First-principles data

At the DFT (LDA) level, ordered CdSn0.5Ge0.5P2 (I-4) shows an enthalpy of formation of -0.08 eV/atom.
According to MACE-MPA-0 (machine-learned potential), AuGaS2 (I-42d) has an enthalpy of formation of -0.37 eV/atom.
According to PET-OMAD-S (machine-learned potential), HfGe (Fm-3m) has an enthalpy of formation of -0.68 eV/atom.
According to GAM, YCo2B2 (I4/mmm) (remark: doubtful: it relaxed to a cell whose proportions differ from the given one's by over 8%) has an enthalpy of formation of -0.18 eV/atom.
At the SevenNet-0 (machine-learned potential) level, AgLa3Y2 (P4/mmm) shows an enthalpy of formation of -0.07 eV/atom.
At the mBEEF level, W2MoRu (Fm-3m) shows an enthalpy of formation of 0.15 eV/atom.
According to DFT (LDA), Mg4ZnCu3 (P4/mmm) has an enthalpy of formation of -0.07 eV/atom.
At the PET-OMat-S (machine-learned potential) level, Cd2MnS3 (P63mc) (remark: not the ground state) shows an enthalpy of formation of -0.61 eV/atom.